compound, space group, system, theory, average volume per atom [Å^3/atom]
Rb2SnClBr5, No. 107, -, PBEsol, 33
IrBiSe, P213, -0.8% uniaxial strain along [111], PBEsol, 21